Simulation summary

(101̄0)-oriented hexagonal MgFe₂ surface [P6₃/mmc], 8.3 Å film
functional: DFT (r2SCAN)
electronic DOS in a window of about ±0.2 eV centered on the Fermi energy: 0.666 states/eV per atom
spin polarisation near the Fermi level: -55.88 %
highest spin moment of any atom: 2.998 Bohr magnetons

hexagonal close-packed Ba
functional: DFT (PBEsol)
electronic DOS in a window of about ±0.2 eV centered on the Fermi energy: 1.537 states/eV per atom
mean Fermi velocity ⟨vF⟩: 2.734 10⁵ m/s

Ir2In3, (0001) film, about 11 Å thick, with Ga for the outermost In
functional: DFT (r2SCAN)
electronic DOS in a window of about ±0.2 eV centered on the Fermi energy: 0.465 states/eV per atom

(100)-oriented tetragonal YAg₈ surface [I4/mmm], 8.8 Å film
functional: DFT (r2SCAN)
remark: doubtful
electronic DOS in a window of about ±0.2 eV centered on the Fermi energy: 0.480 states/eV per atom

(110)-oriented tetragonal Pd₄NiAl₅ surface [P4/mmm], 4.2 Å film
functional: DFT (PBEsol)
electronic DOS in a window of about ±0.2 eV centered on the Fermi energy: 0.538 states/eV per atom

La2RuFeSi4 [Amm2], (010) surface, 6.3 Å film
functional: DFT (r2SCAN)
electronic DOS in a window of about ±0.2 eV centered on the Fermi energy: 0.530 states/eV per atom
spin polarisation near the Fermi level: 9.29 %
highest spin moment of any atom: 2.739 Bohr magnetons

trigonal Fe₄Co [P3̄m1]
functional: HSE12
electronic DOS in a window of about ±0.2 eV centered on the Fermi energy: 0.669 states/eV per atom

MgLaSn [I4/mmm]
functional: DFT (r2SCAN)
electronic DOS in a window of about ±0.2 eV centered on the Fermi energy: 0.468 states/eV per atom